Crystal	Space group	Case	Functional	Remark	P_min (q = +1, E_F at VBM), lowest principal value of the elastic dipole tensor P_ij (P > 0 for expansion) [eV]	Median eigenvalue of P_ij for q = +1 and E_F = E_v (positive = lattice expansion) [eV]	Largest principal elastic dipole component, q = +1, Fermi level referenced to and set at the VBM (positive sign for lattice dilation) [eV]
monoclinic HfO2	P2_1/c, No. 14	Zr–Cu complex (Zr_Hf–Cu_i), global-minimum configuration found for each charge state	DD-r2SCAN	not checked against measurements	3.7	7.9	14.0